Computed values

InGaBi2 (Amm2); MACE-MPA-0 (machine-learned potential); arithmetic mean of the Voigt and Reuss shear moduli 12.19 GPa; Young's modulus E in the Hill approximation 32.69 GPa; highest phonon frequency at q = 0 for the cell used in the calculation 159.9 cm^-1; total energy with respect to the I-42d-ordered phase 5.420 meV per atom; Voigt-Reuss-Hill Poisson ratio ν_VRH 0.341; longitudinal sound velocity v_l (polycrystalline) 2.685 km s⁻¹
monoclinic TiSeS4 (P2/m, no. 10); rev-vdW-DF2; arithmetic mean of the Voigt and Reuss shear moduli 27.28 GPa; Young's modulus E in the Hill approximation 66.26 GPa; Voigt-Reuss-Hill Poisson ratio ν_VRH 0.215
cubic Sr2NiTaO6 (Fm-3m, no. 225); CHGNet 0.3.0 (machine-learned potential); arithmetic mean of the Voigt and Reuss shear moduli 48.78 GPa; Young's modulus E in the Hill approximation 130.4 GPa; second-order elastic constant C11 183.8 GPa; second-order elastic constant C12 107.6 GPa; second-order elastic constant C44 57.52 GPa; Voigt-Reuss-Hill Poisson ratio ν_VRH 0.337
cubic LaPd5 (F-43m, no. 216), on the lattice of LaCu5; SevenNet-0 (machine-learned potential); arithmetic mean of the Voigt and Reuss shear moduli 61.34 GPa; Young's modulus E in the Hill approximation 170.7 GPa; second-order elastic constant C11 311.9 GPa; second-order elastic constant C12 237.9 GPa; second-order elastic constant C44 86.04 GPa; Voigt-Reuss-Hill Poisson ratio ν_VRH 0.392
CSe2 (Cmce), at 0.5 GPa; r²SCAN+D3(BJ); arithmetic mean of the Voigt and Reuss shear moduli 3.73 GPa; Young's modulus E in the Hill approximation 9.98 GPa; Voigt-Reuss-Hill Poisson ratio ν_VRH 0.338
hexagonal EuMg5 (P6/mmm, no. 191); SevenNet-l3i5 (machine-learned potential); arithmetic mean of the Voigt and Reuss shear moduli 15.09 GPa; Young's modulus E in the Hill approximation 38.93 GPa; second-order elastic constant C11 48.32 GPa; second-order elastic constant C12 21.50 GPa; second-order elastic constant C13 20.14 GPa; second-order elastic constant C33 58.86 GPa
hexagonal CsAcSe2 (P63/mmc, no. 194); r²SCAN; arithmetic mean of the Voigt and Reuss shear moduli 17.08 GPa; Young's modulus E in the Hill approximation 43.30 GPa; second-order elastic constant C11 56.85 GPa; second-order elastic constant C12 21.27 GPa; second-order elastic constant C13 18.44 GPa
Ti7CoCu8 (Pmm2); EAM (force field); arithmetic mean of the Voigt and Reuss shear moduli 30.86 GPa; Young's modulus E in the Hill approximation 84.37 GPa; Voigt-Reuss-Hill Poisson ratio ν_VRH 0.367; longitudinal sound velocity v_l (polycrystalline) 4.760 km s⁻¹; speed of sound (shear waves, polycrystal) 2.182 km s⁻¹; Θ_D (elastic) 300.6 K
monoclinic Co4Ni3Ag (P2/m, no. 10); MACE-MPA-0 (machine-learned potential); arithmetic mean of the Voigt and Reuss shear moduli 88.76 GPa; Young's modulus E in the Hill approximation 230.4 GPa; Voigt-Reuss-Hill Poisson ratio ν_VRH 0.298; longitudinal sound velocity v_l (polycrystalline) 5.828 km s⁻¹; speed of sound (shear waves, polycrystal) 3.126 km s⁻¹; Θ_D (elastic) 455.5 K
tetragonal CuIn3As2Se2 (P-4m2, no. 115); r²SCAN; arithmetic mean of the Voigt and Reuss shear moduli 25.22 GPa; Young's modulus E in the Hill approximation 66.02 GPa; second-order elastic constant C11 99.70 GPa; second-order elastic constant C12 27.93 GPa; second-order elastic constant C13 46.83 GPa; second-order elastic constant C33 75.99 GPa
rhombohedral CoCl3 (R-3, no. 148); rev-vdW-DF2; arithmetic mean of the Voigt and Reuss shear moduli 16.07 GPa; Young's modulus E in the Hill approximation 40.57 GPa; second-order elastic constant C11 95.16 GPa; second-order elastic constant C12 26.04 GPa; second-order elastic constant C13 8.19 GPa
hexagonal CrN2 (P63/mmc, no. 194); r²SCAN; arithmetic mean of the Voigt and Reuss shear moduli 243.8 GPa; Young's modulus E in the Hill approximation 593.6 GPa; second-order elastic constant C11 543.0 GPa; second-order elastic constant C12 180.1 GPa; second-order elastic constant C13 166.1 GPa
monoclinic PbZnTe2 (C2/m, no. 12); SevenNet-0 (machine-learned potential); arithmetic mean of the Voigt and Reuss shear moduli 10.21 GPa; Young's modulus E in the Hill approximation 26.32 GPa; Voigt-Reuss-Hill Poisson ratio ν_VRH 0.289; longitudinal sound velocity v_l (polycrystalline) 2.266 km s⁻¹; speed of sound (shear waves, polycrystal) 1.235 km s⁻¹; Θ_D (elastic) 128.2 K
rhombohedral Ba2PdTe (R-3m, no. 166); MACE-MPA-0 (machine-learned potential); arithmetic mean of the Voigt and Reuss shear moduli 15.24 GPa; Young's modulus E in the Hill approximation 38.57 GPa; second-order elastic constant C11 46.12 GPa; second-order elastic constant C12 15.81 GPa; second-order elastic constant C13 18.26 GPa; second-order elastic constant C33 49.67 GPa
orthorhombic La2PdCuSi4 (Amm2, no. 38); MACE-MPA-0 (machine-learned potential); arithmetic mean of the Voigt and Reuss shear moduli 51.40 GPa; Young's modulus E in the Hill approximation 129.9 GPa; Voigt-Reuss-Hill Poisson ratio ν_VRH 0.264; longitudinal sound velocity v_l (polycrystalline) 5.160 km s⁻¹; speed of sound (shear waves, polycrystal) 2.924 km s⁻¹; Θ_D (elastic) 360.6 K
orthorhombic Cd2HfZrN4 (Imma, no. 74), Imma order with 62% unlike pairs; PET-OMAD-S (machine-learned potential); arithmetic mean of the Voigt and Reuss shear moduli 84.97 GPa; Young's modulus E in the Hill approximation 222.9 GPa; highest phonon frequency at q = 0 for the cell used in the calculation 611.8 cm^-1; total energy with respect to the P2/m-ordered phase 98.40 meV per atom; Voigt-Reuss-Hill Poisson ratio ν_VRH 0.312; longitudinal sound velocity v_l (polycrystalline) 5.793 km s⁻¹
monoclinic Eu2Pt6Si (C2/m, no. 12); PET-OMat-S (machine-learned potential); arithmetic mean of the Voigt and Reuss shear moduli 47.22 GPa; Young's modulus E in the Hill approximation 127.3 GPa; Voigt-Reuss-Hill Poisson ratio ν_VRH 0.348; longitudinal sound velocity v_l (polycrystalline) 3.687 km s⁻¹; speed of sound (shear waves, polycrystal) 1.779 km s⁻¹; Θ_D (elastic) 224.8 K
trigonal MoSeTe (P3m1, no. 156); rVV10; arithmetic mean of the Voigt and Reuss shear moduli 23.44 GPa; Young's modulus E in the Hill approximation 59.72 GPa; second-order elastic constant C11 127.5 GPa; second-order elastic constant C12 9.11 GPa; second-order elastic constant C13 27.95 GPa; second-order elastic constant C33 45.63 GPa
trigonal Pu2O2Te (P-3m1, no. 164); MACE-MPA-0 (machine-learned potential); arithmetic mean of the Voigt and Reuss shear moduli 44.01 GPa; Young's modulus E in the Hill approximation 113.7 GPa; second-order elastic constant C11 139.2 GPa; second-order elastic constant C12 68.99 GPa; second-order elastic constant C13 61.89 GPa; second-order elastic constant C33 152.0 GPa
trigonal Zr3TiIn2C2 (P3m1, no. 156); SevenNet-l3i5 (machine-learned potential); arithmetic mean of the Voigt and Reuss shear moduli 50.14 GPa; Young's modulus E in the Hill approximation 130.5 GPa; second-order elastic constant C11 186.9 GPa; second-order elastic constant C12 82.90 GPa; second-order elastic constant C13 67.05 GPa; second-order elastic constant C33 177.9 GPa
cubic Ag7Pb (Fm-3m, no. 225); PET-OMat-S (machine-learned potential); arithmetic mean of the Voigt and Reuss shear moduli 12.02 GPa; Young's modulus E in the Hill approximation 34.15 GPa; second-order elastic constant C11 77.98 GPa; second-order elastic constant C12 69.19 GPa; second-order elastic constant C44 22.90 GPa; Voigt-Reuss-Hill Poisson ratio ν_VRH 0.421
monoclinic Pb3MgTeSSe2 (C2/m, no. 12); MACE-MPA-0 (machine-learned potential); arithmetic mean of the Voigt and Reuss shear moduli 9.83 GPa; Young's modulus E in the Hill approximation 27.35 GPa; Voigt-Reuss-Hill Poisson ratio ν_VRH 0.391; longitudinal sound velocity v_l (polycrystalline) 2.800 km s⁻¹; speed of sound (shear waves, polycrystal) 1.186 km s⁻¹; Θ_D (elastic) 130.5 K
PbN3Br (P21/m); PET-OMAD-S (machine-learned potential); arithmetic mean of the Voigt and Reuss shear moduli 16.79 GPa; Young's modulus E in the Hill approximation 44.30 GPa; Voigt-Reuss-Hill Poisson ratio ν_VRH 0.320; longitudinal sound velocity v_l (polycrystalline) 3.211 km s⁻¹; speed of sound (shear waves, polycrystal) 1.654 km s⁻¹; Θ_D (elastic) 211.1 K
rhombohedral InTlCl6 (R-3, no. 148); SevenNet-0 (machine-learned potential); arithmetic mean of the Voigt and Reuss shear moduli 11.73 GPa; Young's modulus E in the Hill approximation 27.08 GPa; second-order elastic constant C11 23.49 GPa; second-order elastic constant C12 0.21 GPa; second-order elastic constant C13 10.37 GPa; second-order elastic constant C33 40.37 GPa